TiNb4O5 (space group P4/mmm)
functional: DFT (PBEsol)
magnetization M: 0.00 μB/atom